Within PBEsol ΔSCF on r2SCAN+rVV10 geometries, a surface Ga atom (bonded to 3 O, and to Cl of the adsorbate; 0.1 Å below the adsorbate-free surface's top heavy atom; one of 2 alike) beside the adsorbed product of the step TiCl4 → TiCl3* + Cl* on clean β-Ga2O3(010) surface (θ = 0.73 nm⁻²) (remark: its lab check passed, but had no case like this; the surface is metastable, as it has a lower form; its calibration, in a metal, may not carry over; the product may have lower forms) is found to have an E_B(Ga 2p3/2) (adsorbate-free surface E_vac = 0, calibrated to one experimental line) of 1123.51 eV.
Interstitial F next to interstitial O in diamond cubic Si (Fd-3m) (net spin 0 μB at charge +1 and 1 μB at charge 0) was studied in r2SCAN (remark: one charge is never the lowest (negative U); this method missed its lab check), where its trap level E_t − E_v (+/0) equals 0.75 eV and its trap depth E_c − E_t (+/0) equals 0.02 eV.